First-principles data

## Y3Ni2 in Cmmm, no spin
r2SCAN results
E_f: -0.27 eV/atom

## FeTiOsO6 in P312, trigonal
r²SCAN+U results
V/N: 10.5 Å3/atom

## K2CuPdCl5 in P4/mmm, tetragonal
r2SCAN results
V/N: 24.7 Å3/atom

## Ca3MoO6 in R-3, rhombohedral
r²SCANh results
magnetic moment per atom: 0.00 μ_B/atom

## Rb4(O2)Br2 in I4/mmm, tetragonal
HSE06 results
theoretical minimum direct energy gap: 3.07 eV

## VSiP in P4/nmm, tetragonal
the learned potential PET-OMATPES, at its own relaxed structure and not DFT's results
average atomic volume at the MLIP-relaxed geometry: 13.26 Å3/atom
formation energy E_f from a purely MLIP-based relaxation: -0.502 eV/atom
MLIP E_hull (MLIP-relaxed structure): 85 meV per atom

## Cs2CrSiN4 in F-43m, cubic
r²SCAN+rVV10 results
V/N: 16.0 Å3/atom

## TaCoIr in P6_3/mmc, hexagonal
r2SCAN results
magnetic moment per atom: 0.00 μ_B/atom